We ran r2SCAN+rVV10 on monoclinic Li₂Sn(OH)₆·2H₂O in P2₁/c, No. 14 and found that its hole eff. mass (5° from c) is 6.7 mₑ, its hole effective mass at 5° from the a* axis is 28 mₑ and its b-axis hole mass mh,b is 30 mₑ.
When monoclinic GdAt₂Br in C2/m, No. 12 is calculated with r2SCAN+rVV10, the mean atomic spin moment of gadolinium including its induced spin density is 7 μ_B.
We ran r²SCAN on W3Ni2N in P4132 and found that its CIE 1976 lightness is 81, its CIE a* is -1, its b* value is 2 and its CIELAB chroma is 2.
We ran r²SCAN on BaCa2Ti2H14 in I4/mmm and found that its average net Bader charge per Ba atom is 1.53 e, its average net Bader charge per Ca atom is 1.52 e, its average net Bader charge per Ti atom is 1.71 e and its average net Bader charge per H atom is -0.57 e.
We ran r2SCAN+rVV10 on tetragonal Cs₂NbI₂Cl₄ in I4/mmm, No. 139 and found that its enthalpy of formation is -1.75 eV/atom.
When La3Cu2Ga4 in C2/m is calculated with r²SCAN, the 400–700 nm absorption cross section per volume of a sphere in water in the small-particle limit is 18 μm²/μm³ and the 700–1350 nm absorption cross section per volume of a sphere in water in the small-particle limit is 6.0 μm²/μm³.
When orthorhombic TiPN₃ in Amm2, No. 38 is calculated with r²SCAN, the average net Bader charge per Ti atom is 2.14 e, the average net Bader charge per P atom is 3.57 e and the average net Bader charge per N atom is -1.91 e.
We ran r²SCAN on trigonal K₃Li₂RuF₉ in P3̄m1, No. 164 and found that its magnetic polarization J is 0.12 T.
We ran r²SCAN on Ba3Y2Cu2PtO10 in C2/m and found that its K0 is 117 GPa.
When monoclinic C₁₂H₆N₄O₂Zn in Pc, No. 7 is calculated with r2SCAN+rVV10, the number of 2p electrons per nitrogen atom in filled states is 3.3, the DOS-weighted average of E − E_VBM over occupied N 2p states is -4.98 eV, the number of 1s electrons per hydrogen atom in filled states is 0.7 and the DOS-weighted average of E − E_VBM over occupied H 1s states is -6.10 eV.
We ran r²SCAN on Rh2B in Pnnm and found that its elastic modulus c11 is 325 GPa, its elastic modulus c12 is 206 GPa, its elastic modulus c13 is 237 GPa, its elastic modulus c22 is 387 GPa, its elastic modulus c23 is 195 GPa and its elastic modulus c33 is 303 GPa.
We ran r²SCAN on tetragonal FeCuAl in P4/nmm, No. 129 and found that its magnetic polarization J is 0.73 T and its spin polarization at the Fermi level is -33 %.
When Ca2MgFe(CO3)4 in P-1 is calculated with r2SCAN+U, the G is 35.3 GPa, the Young's modulus (Y) is 94.8 GPa, the Poisson ratio is 0.34, the ρ is 3.08 g/cm³, the modulus of hydrostatic compression is 95.4 GPa and the Ranganathan–Ostoja-Starzewski anisotropy index is 3.0.
When tetragonal Nb₂Ni₂Au in P4/mbm, No. 127 is calculated with r²SCAN, the λ at the reflectance dip is 600 nm and the minimum reflectance of the dip is 51 %.
We ran r²SCAN on tetragonal Pd₇As₂Te in I4/mmm, No. 139 and found that its volume per atom is 16.8 Å3/atom.
When Ti5Re24 in I-43m is calculated with r²SCAN, the density of electronic states at εF is 0.87 per eV per atom.